DFT results

[DFT (r2SCAN)] interstitial F at the metastable form of the coincidence interface of IrAl(110) with O-terminated α-quartz SiO2(0001), most stable interstitial site, one solute atom per 1.27 nm², matched at 10:6 surface cells, rotated by 0°, SiO2 strained by 1.4% and -0.6% (remark: not checked against measurements; an idealized interface, with no sites tried inside the SiO2; the partner has distorted; the clean interface may be only metastable; the host has moments that may be an artifact): energy of the segregated solute minus that of the solute at an interstitial site in bulk IrAl = -5.95 eV